Computed values

With transition-state theory on optB88-vdW//r²SCAN+rVV10, we obtain for tricarbonyl(trimethylenemethane)ruthenium adsorbed on a full inhibitor layer of pentanenitrile (bound by BuCN → C5H8N* + ½ H2; 2.8 per nm²) on clean (100) surface of TiN (10 Pa gas pressure, 1.78 nm² cell) (remark: not checked against measurements; its electronic state is in doubt; with estimated vibrations) a log10(equilibrium coverage) of the molecularly adsorbed species at 250 °C, as a fraction of sites and with reactions neglected of -5.4. Calculations on the reaction O-H* + MoCl5 → O-MoCl4* + HCl at a full inhibitor layer of (dimethylamino)dimethyl(octyl)silane (bound by SiMe2(nOct)(NMe2) + H* → SiC10H23* + C2H7N; 2.8 per nm²), less one molecule per cell, on amorphous SiO2 with 4.1 OH per nm² (1.45 nm² cell) with r²SCAN+rVV10 (remark: one patch of a glass that a learned potential made; the reference layer relaxed to a lower form; the slab has a lower form) yield a QTAIM charge of the reacting Mo atom at the transition state of 2.23 e and a QTAIM charge of the reacting Cl atom at the transition state of -0.55 e. With ωB97M-V//r²SCAN+rVV10, we obtain for bis(ethylcyclopentadienyl)ruthenium adsorbed on amorphous HfO$_{2}$ surface with 6.7 F atoms per nm² (supercell area of 1.19 nm²) (remark: not checked against measurements; crowded by its periodic images; one patch of a glass that a learned potential made; the slab has a lower form) an E$_{ads}$ of the molecule (negative = bound) of -1.53 eV. With transition-state theory on rev-vdW-DF2//r²SCAN+rVV10, we obtain for the reaction Hf(NMe2)4 → Hf(NMe2)3* + NMe2* (Hf(NMe2)4 = tetrakis(dimethylamido)hafnium) at a full inhibitor layer of p-toluidine (bound by toluidine → C7H8N* + ½ H2; 1.9 per nm²) on clean Ru(0001) (10 Pa gas pressure, 1.57 nm² cell) (remark: not checked against measurements; from a constrained structure, not a true saddle; the inhibitors move aside, over an unknown barrier; with estimated vibrations) a log10[k(250 °C)/s⁻¹] for the adsorbed precursor state reacting of -8.4. Calculations on tricarbonyl(trimethylenemethane)ruthenium adsorbed on a full inhibitor layer of aniline (bound by aniline → C6H6N* + ½ H2; 2.7 per nm²) on clean W(110) (supercell area of 1.48 nm²) with r²SCAN+rVV10 (remark: not checked against measurements) yield an E$_{ads}$ of the molecule (negative = bound) of -0.72 eV.